Calculated properties

Formula & Case & Method & Remark & Adsorption energy before reaction (negative if bound) [eV] \\
\hline
alpha-cristobalite SiO2 (101) surface, single silanol coverage 4.9 /nm² & reaction O-BEt2* + O3 → O-BEt(OOOEt)* (oxidant's insertion; following O-H* + BEt3 → O-BEt2* + C2H6; the grafted B is bonded to one O of the surface), 1.63 nm² cell & rev-vdW-DF2//r2SCAN+rVV10 & not checked against measurements; a state may be no true minimum; an electron probably moves on adsorption; the surface has already gained unpaired spins & -0.80 \\